Simulation summary

| Formula | Symmetry | Theory | Result |
|---|---|---|---|
| AsAuBaEu | F4̄3m | DFT-PBE | magnetic moment 1.75 μB/atom |
| CaCoLi₂O₄ | I4̄2m | DFT (r2SCAN) | calculated least direct gap 1.39 eV |
| Bi₂CsF₇ | Cmmm | DFT (r2SCAN) | magnetic moment 0.00 μB/atom |
| CrF₆Hg₃Se₂ | P3̄m1 | r2SCAN+U+rVV10 | volume 18.4 Å³/atom |